Ga2AlSb3 [C222] by optB86b-vdW (remark: doubtful: it includes the strain energy of another functional's geometry) => formation energy -0.13 eV/atom